Calculated properties

r2SCAN+rVV10, without spin-orbit coupling, over all directions run on MgSb2Te4 (R-3m) finished: electron effective mass m* = 0.22 m_e
r²SCAN run on MgZn3Te4 (I-42m) finished: electron effective mass m* = 0.15 m_e
r²SCAN run on KTlBr₄ (Pnna) finished: electron effective mass m* = 0.62 m_e
r2SCAN, without spin-orbit coupling, over all directions run on MgAs₂O₆ (P3̄1m) finished: electron effective mass m* = 0.40 m_e
r2SCAN, without spin-orbit coupling, over all directions run on sillenite Bi₁₂TiO₂₀ finished: electron effective mass m* = 0.72 m_e
HSE06 with spin-orbit coupling where it matters, over all directions run on Mg3MoN4 (Pmn21) finished: electron effective mass m* = 3.51 m_e
r²SCAN run on Zn3BeTe4 (P-43m) finished: electron effective mass m* = 0.25 m_e
r²SCAN run on Mg2NbN3 (C2/m) finished: electron effective mass m* = 0.45 m_e